DFT results

formula; symmetry; case; functional; remark; result
ordered Sn₀.₅Ge₀.₅S; -; two-dimensional structure, in-plane uniaxial ε = -1.5%, ⊥ shortest lattice translation; GGA-PBE; -; ionisation energy 4.8 eV
hexagonal Ag₉InBi₂; P6̄m2, #187; -; revPBE; -; calculated energy band gap 0.0 eV
Hf2Si3C5; P3m1; +3% biaxial strain in the (11-20) plane, other dimensions held; GGA-PBEsol; -; "ΔE vs. the undeformed cell 30.35 meV/atom; mean in-plane stress (negative in compression) 12.36 GPa"
SrCuOF; P4/nmm; -; GGA-PBE; -; formation energy per atom -2.0 eV per atom
trigonal ordered In₀.₅Ga₀.₅Sb; P3m1, #156; -; GGA-PBEsol; -; volume 32 Å³ per atom
trigonal ordered AlP₀.₅As₀.₅; P3m1, #156; +3% biaxial (0001) strain at constant perpendicular cell length; WC; -; calculated energy band gap 1.4 eV
antiperovskite Co3SnC; Pm-3m; +2.4% biaxial strain in the (001) plane; r²SCAN; -; "electronic density of states near the Fermi level (within about 0.2 eV) 0.398 states/eV per atom; spin polarization near E_F -38.18 %; maximum local spin moment 1.076 μB"
monoclinic ordered W₀.₅Mo₀.₅Se₁.₇₅Te₀.₂₅; Pm, #6; ε_biax = -0.75% in the (100) plane; GFN1-xTB (tight binding); doubtful: it relaxed to a cell whose proportions differ from the given one's by over 8%; CBM effective mass 0.77 m_e